DFT results

With PBEsol+DMFT, we obtain for Cu_{Co} in cubic CoIr7 [Fm-3m, no. 225] (1 out of 4) a largest paramagnetic-state d-shell local moment at long times of 1.020 μB and a largest instantaneous d-electron local moment of 1.719 μB.
With DFT (LDA), we obtain for a neutral N vacancy (site 4 of 7) in Ga4Al4N7P [Cm] (32-atom cell) a computed E_gap (HOMO-LUMO) of 0.000 eV.